Computed values

With r²SCAN, we obtain for intermetallic CoNi2 in Immm a magnetisation μ0M of 1.20 T and a spin polarization at EF of -64 %. With r2SCAN + SOC, we obtain for the indium gallium hafnium chloride InGaHfCl6 in P312 an energy separation of the spin-split valence bands of 8 meV and a conduction-band spin splitting of 140 meV. With r²SCAN, we obtain for intermetallic SrMgCu in P-62m a K0 of 35 GPa. With r2SCAN+rVV10, we obtain for Pb4O2(SO4)(OH)2 in P-1 a S 3p orbital occupancy per atom of 1.2, an occupied S 3p band centre relative to the VBM of -6.99 eV, an O 2p orbital occupancy per atom of 4.9 and an occupied O 2p band centre relative to the VBM of -3.34 eV.